According to transition-state theory on rev-vdW-DF2//r²SCAN+rVV10, the reaction N-H* + Hf(NMe2)4 → N-Hf(NMe2)3* + HNMe2 (Hf(NMe2)4 = tetrakis(dimethylamido)hafnium) at a full inhibitor layer of (3-aminopropyl)triethoxysilane (bound by APTES → SiC9H22NO3* + H*; 1.7 per nm²), less one molecule per cell, on amorphous Si3N4 with 4.3 NH2 and 4.3 NH per nm² (1.16 nm² cell, gas at 10 Pa) (remark: not checked against measurements; its edge-sharing tetrahedra may be unusually reactive; one patch of a glass that a learned potential made; the slab has a lower form; with estimated vibrations) has a base-10 logarithm of the per-site net rate in s⁻¹ at 150 °C, assuming no competing reactions of -3.1, a base-10 logarithm of the per-site net rate in s⁻¹ at 250 °C, assuming no competing reactions of -4.1 and a base-10 logarithm of the per-site net rate in s⁻¹ at 350 °C, assuming no competing reactions of -4.7.